Within r²SCAN, a normal Ge–Ge bond close to the interface between a nitrided GeO₂ film and a (001)-oriented Ge substrate (1.1 Å into the Ge from interface 2, total charge +1, reaction: Ge-H-Ge → Ge-Ge + H on a nearby anion) (remark: one path at one site in one model; not checked against measurements) is found to have an activation energy of the forward reaction of 1.75 eV.

Within DD-r2SCAN, Zr on Hf's site next to interstitial H in monoclinic HfO2 in P21/c (net spin 0 μB at charge +1 and 1 μB at charge 0) (remark: one charge is never the lowest (negative U)) is found to have a (+1/0) donor level above the valence band of 5.62 eV and a (+1/0) donor level below the conduction band of 0.96 eV.

Within B2GP-PLYP-D3(BJ)//ωB97X-D3(BJ), the gas-phase electron-impact dissociative ionization e + ZrF₄(AsH₃) → ZrF₄⁺ + AsH₃ + 2e (remark: not checked against measurements) is found to have a reaction threshold energy from thermochemistry at 0 K of 14.43 eV.

Within RPBE + transition-state theory with r2SCAN vibrations, Si on Os's site paired with one Os vacancy in OsSi in Pm-3m (remark: the same calculation in r2SCAN missed its lab check on diffusion in compounds; its lowest form is 2 × Os vacancy plus Si interstitial) is found to have a lg D of the migrating defect, D in cm² s⁻¹, 300 °C of -25.9.

A P atom occupying an O lattice site (P_O) in wurtzite ZnO (in the q = -1 charge state) was studied in HSE06, where its on-site force constant of P along the softest direction equals 16.0 eV/Å², its intermediate principal value of the onsite force-constant tensor Φii of the phosphorus atom equals 16.4 eV/Å² and its maximum principal value of the onsite force-constant tensor Φii of the phosphorus atom equals 16.4 eV/Å².

An O atom (bonded to 1 In, 1 Ga and 2 Zn; 3.79 Å from the defect) at an O vacancy (charge +2; the missing O was bonded to 1 Ga and 2 Zn; nearest metals Zn at 2.3 Å, Ga at 2.3 Å, Ga at 3.0 Å, Zn at 3.2 Å and Ga at 3.8 Å) in InGaZnO₄ (amorphous, low density, 5.53 g/cm³) was studied in r²SCAN (remark: not checked against measurements; a learned potential made the glass; includes a lasting rearrangement of the glass; without the cell's charged background, about 0.2 eV higher per unit of positive charge; with the core hole its sign may differ), where its O 1s binding energy shift without final-state effects, relative to the O average in the defect-free film equals 0.14 eV and its initial-state O 1s core-level binding energy shift relative to the same atom in the defect-free structure equals 0.13 eV.

Within PBEsol ΔSCF on r2SCAN+rVV10 geometries, a Si atom (in ClSi; bonded to Cl, and to 3 Ru of the surface) of reacted SiH3Cl (split into ClSi (on Ru) and 3 × H (on Ru)) on bare Ru(0001) (coverage 0.99 per nm²) (remark: not checked against measurements; other products may be lower) is found to have a ΔEB(Si 2p3/2) relative to Si bound to 3 H and Cl in gaseous SiH₃Cl, after adding the work function Φ of the adsorbate-free surface of -2.95 eV.

Within transition-state theory on ωB97M-V//r2SCAN+rVV10, HfCl4 adsorbed on a full inhibitor layer of acetic acid (bound by AcOH + OH* → C2H3O2* + H2O; 3.9 per nm²), less one molecule per cell, on amorphous Ta₂O₅ surface bearing 4.7 OH groups per nm² (lateral cell area: 1.27 nm²) (remark: not checked against measurements; one patch of a glass that a learned potential made; the slab has a lower form; with estimated vibrations) is found to have an activation energy of non-dissociative desorption at 250 °C (Arrhenius) of 2.24 eV, a log10 k_des (k_des in s⁻¹) for desorption of the intact molecule at 150 °C of -9.2, a log10 k_des (k_des in s⁻¹) for desorption of the intact molecule at 250 °C of -4.1 and a log10 k_des (k_des in s⁻¹) for desorption of the intact molecule at 350 °C of -0.6.

Within HSE06, defect complex V_O + 2 F near the heterointerface of an amorphous Al₂O₃ film on amorphous InGaZnO₄ (z = 0.4 Å into amorphous Al₂O₃, with z = 0 at interface 2) (remark: one site in one model; includes a wider rearrangement of the stack; an unsure charge correction; a lower structure may be missing; not checked against measurements) is found to have an EB (bound if positive) relative to 2 separate interstitial F atoms at 4.2 Å in a-Al₂O₃, for EF = E_VBM(a-InGaZnO₄) of 1.97 eV, an interstitial-F binding energy (positive if bound) relative to 2 separate F_i 4.2 Å into amorphous Al₂O₃, Fermi energy at the a-InGaZnO₄ gap center of 1.97 eV and a F binding energy, positive when bound, referenced to 2 separate F_i 4.2 Å into a-Al₂O₃, EF at the CBM of a-InGaZnO₄ of 1.97 eV.

The reaction O-MoOCl3* + H → O-MoOCl2* + HCl (ligand's removal by a hydrogen atom; following O-H* + MoOCl4 → O-MoOCl3* + HCl; the grafted Mo is bonded to one O of the surface) on α-cristobalite SiO₂(101) surface with a single-silanol density of 4.9 nm⁻² (1.63 nm² slab cell) was studied in ωB97M-V//r2SCAN+rVV10 (remark: not checked against measurements), where its reaction energy from separated reactants to separated products equals -2.75 eV.

Within r²SCAN, zinc at the coincidence interface joining the (111) face of copper to the tantalum-terminated (0001) face of trigonal Ta₂N (0.72 nm² of interface per solute atom, surface cell ratio 13:9, relative rotation 13.9°, residual Ta₂N strain -1.2% / -1.2%) (remark: this method missed its lab check; an idealized interface, with no sites tried inside the Ta2N; the conductor would break within itself first) is found to have a Rice-Wang ΔW_sep per solute, solute retained on the cleaved Ta₂N surface (< 0 embrittling) of 0.04 eV and an areal change in work of separation caused by the solute (negative if embrittling), solute on the Ta₂N fracture surface of 0.01 J m-2.

gaseous Cu(NH2NH)(acac) (acac: acetylacetonate) was studied in ωB97X-D3(BJ), where its dipole moment μ equals 3.88 D.

the reaction CCHCH2CH(O)CHC* + O* → CCHCH(O)CH2CC* + OH* on W(110) was studied in harmonic transition-state theory on rev-vdW-DF2 (remark: this method missed its lab check on barriers), where its log10 of the forward rate constant in s⁻¹ at 200 °C, per site at unit coverages equals -2.8, its log10 of the forward rate constant in s⁻¹ at 300 °C, per site at unit coverages equals -0.1, its log10 of the forward rate constant in s⁻¹ at 400 °C, per site at unit coverages equals 1.8 and its log10(k_rev/s⁻¹) at 300 °C, per site at unit coverages equals 2.7.

A Ga atom (bonded to 4 O; 3.18 Å from the defect) at interstitial H (charge +1; as a hydroxyl; nearest metals Zn at 2.5 Å, In at 2.6 Å, In at 2.7 Å, In at 3.1 Å and Ga at 3.2 Å) in amorphous In-Ga-Zn-O (In:Ga:Zn = 5:1:6) was studied in LAK on r2SCAN geometries (remark: such values missed their lab check; a learned potential made the glass), where its C_Q (e²qQ/h) of ⁷¹Ga equals 15.3 MHz.

Within CCSD(T)//ωB97X-D3(BJ), the gas-phase dissociation Ir(allyl) → Ir + allyl (remark: not checked against measurements; some of this molecule's thresholds have a large triples correction; includes a large, rough spin-orbit shift) is found to have a BDE at 0 K of 3.27 eV.

a free-standing (112) film of 6 cation layers cut from anatase (I41/amd) TiO2 (at +2% biaxial strain, bare) was studied in r2SCAN on r2SCAN+rVV10 geometries (remark: not checked against measurements), where its surface energy (mean of both faces, relative to the equally strained crystal) equals 0.92 J m-2 and its magnitude of the vacuum-level step across the film equals 0.00 eV.